First-principles data

At the r2SCAN+rVV10 level, the reaction ZrCl4 → ZrCl3* + Cl* at a full inhibitor layer of aniline (bound by aniline → C6H6N* + ½ H2; 4.5 per nm²) on clean TiN(100) surface (cell footprint 1.78 nm²) (remark: other bonds change too; the inhibitors move aside, over an unknown barrier) shows a Bader atomic charge of the Zr atom taking part in the reaction, at the transition state of 2.27 e and a Bader atomic charge of the Cl atom taking part in the reaction, at the transition state of -0.70 e.